First-principles data

| compound | space group | functional | shortest distance from Pd to its first shell of neighbours [Å] | longest distance from Pd to its first shell of neighbours [Å] |
|---|---|---|---|---|
| palladium bromide | C2/c, No. 15 | PBE+D3(BJ) | 2.453 | 2.454 |